{"compound": "orthorhombic Rb2Co2As2O7", "space_group": "Imm2, No. 44", "method": "PBE+U", "average volume per atom [Å^3/atom]": 20}